Calculated properties

| Compound | Space group | Functional | Average Cs Bader charge [e] | Average Pb Bader charge [e] | Average U Bader charge [e] | Average Se Bader charge [e] |
|---|---|---|---|---|---|---|
| Cs2Pb2USe6 | C2/m | r²SCAN+rVV10 | 0.80 | 0.97 | 1.99 | -0.92 |